Calculated properties

According to PBEsol+SOC, Hf$_{3}$FeMn$_{2}$Sb$_{6}$ [P$\bar{3}$1m] (remark: doubtful: it includes the strain energy of another functional's geometry) has an energy of mixing ΔE$_{mix}$ (reference states: MnHfSb$_{2}$ and FeHfSb$_{2}$, both in space group P$\bar{3}$m1) of 43.67 meV per atom.